Computed values

r2SCAN run on BaCa₄Mg (P4/mmm) finished: L* = 83, a* value = 5, b* value = 7, chroma C* = 8
r2SCAN run on Ca₂Ga₆La (P6/mmm) finished: L* = 72, a* value = 5, b* value = 1, chroma C* = 5
r2SCAN run on AlGa₂Sc₃ (Cmmm) finished: L* = 81, a* value = 0.00, b* value = 3, chroma C* = 3
r2SCAN run on Pt₉Y₂Zn (P4/mmm) finished: L* = 81, a* value = -3, b* value = -6, chroma C* = 7
r2SCAN run on Ag₂Zn₃ (I4/mmm) finished: L* = 87, a* value = -1, b* value = -1, chroma C* = 1
r2SCAN run on Ag₆Ba₂SnZn (R3̄m) finished: L* = 80, a* value = -1, b* value = 3, chroma C* = 3
r2SCAN run on CaP₂Pt₄ (P4₂/mnm) finished: L* = 78, a* value = 0.00, b* value = 9, chroma C* = 9
r2SCAN run on AsSeY (P4/nmm) finished: L* = 70, a* value = 11, b* value = 25, chroma C* = 28